Simulation summary

WRu2Ni in P4/mmm, uniaxial strain ε = -2% along [001] | optB86b-vdW | volume 13.3 Å³/atom
Ti4Mo3Pt in Pmmm | MACE-MPA-0 (machine-learned potential) | bulk modulus 160 GPa
FeRhNi in I4mm | LDA | density of states within about 0.2 eV of the Fermi level 1.400 states/eV per atom | mean Fermi velocity 2.886 10⁵ m/s | spin polarisation near the Fermi level 12.16 % | largest spin moment on one atom 2.431 μB
SiCl3 in R-3, at p = 6 GPa | rVV10 (remark: without LO-TO splitting) | highest zone-center phonon frequency 631 cm-1
PbSe in P21/m, at p = 1.5 GPa | LDA | lowest optical phonon at the zone centre (negative if imaginary) 28.04 cm⁻¹
zinc-blende AlAs, strained +1.2% in shear between [001] and [110] | MACE-MPA-0+D3(BJ) (machine-learned potential) | energy relative to the unstrained cell 0.500 meV/atom | shear stress 0.589 GPa
hexagonal VB2, strained +3% in shear between [0001] and [1-100] | PBEsol | density of states within about 0.2 eV of the Fermi level 0.396 states/eV per atom | mean Fermi velocity 5.001 10⁵ m/s | energy relative to the unstrained cell 5.205 meV/atom | shear stress 7.273 GPa
Ag2ZnSiS2Te2 in C2 | r2SCAN | lowest optical phonon at the zone centre (negative if imaginary) 42.95 cm⁻¹